Computed values

- amorphous phase of In-Ga-Zn-O with 1:2:1 cation stoichiometry, O atom (bonded to 1 In, 1 Ga and 1 Zn at 1.81 to 2.06 Å), defect-free, quenched sample 5: LAK on r2SCAN geometries (remark: such values missed their lab check; a learned potential made the glass) quadrupole coupling C_Q of ¹⁷O 4.86 MHz
- amorphous phase of In-Ga-Zn-O with 3:2:1 cation stoichiometry, O atom (bonded to 2 In and 1 Ga; 3.96 Å from the defect) at an O vacancy holding one H (charge -1; as H on metal; the missing O was bonded to 1 In, 2 Ga and 1 Zn; nearest metals Ga at 1.8 Å, In at 1.9 Å, Ga at 2.3 Å, Zn at 2.3 Å and Ga at 3.5 Å): HSE06 on r2SCAN geometries (remark: such values missed their lab check; a learned potential made the glass; metals trap two of the electrons, and in HSE06 such forms are almost never as stable as charge +1) quadrupole coupling C_Q of ¹⁷O 2.02 MHz
- amorphous phase of In-Ga-Zn-O with 1:3:6 cation stoichiometry, O atom (bonded to 3 Zn at 1.87 to 1.92 Å), defect-free, quenched sample 7: LAK on r2SCAN geometries (remark: such values missed their lab check; a learned potential made the glass; the sign means little, as η is near 1) quadrupole coupling C_Q of ¹⁷O -1.98 MHz
- amorphous In-Zn oxide (In:Zn = 1:5), O atom (bonded to 1 In and 3 Zn; 3.62 Å from the defect) at an O vacancy (charge +2; the missing O was bonded to 1 In and 3 Zn; nearest metals Zn at 2.2 Å, In at 2.3 Å, Zn at 2.3 Å, Zn at 2.5 Å and Zn at 3.3 Å): DFT-r2SCAN (remark: such values missed their lab check; a learned potential made the glass) quadrupole coupling C_Q of ¹⁷O 3.49 MHz, field-gradient asymmetry η 0.55